Computed values

According to PBEsol, orthorhombic HfRhSi in Pnma has a net magnetic moment of 0.0 μB/atom.
According to r2SCAN, monoclinic Mg₃₁ReC₄₈ in Cm (remark: the magnetic order is undecided) has a net magnetic moment of 0.0 μB/atom.